Computed values

C6Cl6 (P21/c) by LDA => calculated direct band gap 2.973 eV